[rev-vdW-DF2] bare Cu(111), ordered monolayer of the phosphonic acid C12H27O3P (R-PO(OH)2 → RPO3* + H2, R = dodecyl), 5.21 molecules per nm², 2 per cell (remark: not checked against measurements): work function of the uncoated surface = 5.07 eV